{"formula": "aqueous acid hydrolysis (H₃O⁺) of the Si-O bond joining Si(CH₂Cl)(CH₃)₂ and OSiH₃ in a silylated-oxide or low-k-film cluster model", "case": "3 extra explicit H2O, [etchant] = 1 M, direct route, no adduct", "xc": "r2SCAN-D4/SMD//B3LYP-D4", "remark": "this method missed its lab check; the change with temperature is unreliable; probably too high, as the hydronium must stay beside the bond", "common logarithm of the transition-state theory (TST) rate per bond per second in 1 molar etchant at 80 °C": -3.6, "common logarithm of the transition-state theory (TST) rate per bond per second in 1 molar etchant at 160 °C": -2.0}
{"formula": "the aqueous oxidation of the Ge-Si bond of GeH3-SiH3 (a cluster model of SiGe) by H2O2 with HCl", "case": "3 further explicit waters, etchant at 1 mol/L, its parts already together, one-step oxidation", "xc": "ωB97M-V/C-PCM//B3LYP-D4", "remark": "this method missed its lab check; the change with temperature is unreliable; ωB97M-V's barriers for Ge and SiGe are far above those from measured etch rates", "per-bond log10 TST rate (rate in s⁻¹) for 1 M preassociated etchant at T = 80 °C": -9.7}
{"formula": "OH⁻-mediated scission of the Si–O bond of the SiGe cluster model SiH(GeH₃)₂-OH in water", "case": "3 additional explicit water molecules, 1 M etchant, associative mechanism", "xc": "ωB97M-V/C-PCM//B3LYP-D4", "remark": "this method missed its lab check; the change with temperature is unreliable", "common logarithm of the transition-state theory (TST) rate per bond per second in 1 molar etchant at 80 °C": 4.9}